Simulation summary

PBEsol run on tetragonal YNi₄Sn₆ intermetallic [I4̄2m, #121] finished: formation enthalpy = -0.36 eV per atom